| Compound | System | Method | Remark | Mean H-Ru ICOHP (added H bonded to 3 Ru) [eV] | Mean H-Ru bond order ICOBI (added H bonded to 3 Ru) |
|---|---|---|---|---|---|
| H adsorbed on clean Ru(101̄0), coverage 17.4 nm⁻² | 0.92 nm² cell | r²SCAN+rVV10 | from a provisional projection; r2SCAN+rVV10's magnetism here may be an artefact | -1.56 | 0.22 |